At the DFT-PBE level, trigonal ordered Ga0.5Al0.5N (11-20) in P3m1 (t_film = 9.4 Å) shows an electron affinity of 3.42 eV.

At the DFT-r2SCAN level, the (100) surface plane of monoclinic SiC (carborundum) in C2/m (t_film = 10.0 Å) shows an electron affinity of 3.38 eV. In the lab, SiC (4H, P63mc) shows an electron affinity of 3.17 eV.

According to DFT-PBEsol, a (111) film of Mg2Si (about 15 Å thick, with Be for the outermost Mg) has an electron affinity of 4.58 eV.

According to DFT-HSE06, monoclinic BiNaO2 (001) in C2/c (t_film = 9.6 Å) has an electron affinity of 2.37 eV.

At the vdW-DF level, rhombohedral PdPtK4 (11-20) in R-3m (t_film = 10.7 Å) shows an electron affinity of 1.49 eV.

According to revPBE+D3, monoclinic GeSi2N4 (010) in P2_1/m (t_film = 4.4 Å) has an electron affinity of 5.04 eV.

According to DFT (LDA), a free-standing 2D crystal of orthorhombic ordered MoS1.5Se0.5 in Pmn2_1 (1 monolayer) (remark: doubtful) has an electron affinity of 4.52 eV.

At the rev-vdW-DF2 level, a free-standing 2D crystal of monoclinic ordered Mo0.5W0.5Se2 in C2/m (1 monolayer) shows an electron affinity of 3.69 eV.

At the PBE+D3(BJ) level, a free-standing 2D crystal of 2H β-gallium monoselenide (4-layer slab) shows an electron affinity of 4.08 eV. When GaSe (phase not stated) is measured, the electron affinity is 3.35 eV.

According to revPBE, the (010) surface of Mg2CdO3 in Immm (9.0 Å film) has an electron affinity of 2.85 eV.

At the PW91 level, trigonal AlInScN3 (11-20) in P3m1 (t_film = 7.9 Å) shows an electron affinity of 3.59 eV.

According to DFT (LDA), a free-standing 2D crystal of trigonal GaTlSSe in P3m1 (1 monolayer) (remark: doubtful) has an electron affinity of 4.68 eV.

At the DFT (LDA) level, tetragonal BSbO4 (110) in I4_1/amd (t_film = 4.4 Å) shows an electron affinity of 6.80 eV.

At the DFT-PBEsol level, rhombohedral Al2CTe (11-20) in R3m (t_film = 5.4 Å) shows an electron affinity of 4.26 eV.

According to PBE+D3(BJ), a free-standing 2D crystal of CdI2-type stannic selenide (1 monolayer) has an electron affinity of 5.22 eV. When SnSe2 (P-3m1) is measured, the electron affinity is 5.18 eV (n-type).

At the HSE06@PBE level, a free-standing 2D crystal of GeSi3H shows an electron affinity of 3.59 eV.